First-principles data

formula & symmetry & case & functional & remark & formation energy E$_f$ [eV] \\
\hline
ordered LiTa$_{0.5}$Nb$_{0.5}$O$_3$ & No. 146 & neutral lithium vacancy (V$_{Li}$) (site 2 of 2), 40-atom cell, μ$_i$ = μ$_i$(pure element) & SevenNet-0 (machine-learned potential) & - & 4.34 \\
SnSi3CGe3 & R3m & neutral Ge vacancy, 32-atom cell, from the pure elements & SevenNet-0 (machine-learned potential) & - & 0.73 \\
rock-salt ZrN & Fm-3m & neutral H interstitial, 54-atom cell, Zr-rich & RPBE & doubtful: it includes the strain energy of another functional's geometry & 1.66 \\
MoAs & P63/mmc & neutral Mo vacancy (site 2 of 2), 32-atom cell, Mo-rich & PBEsol & - & 0.29 \\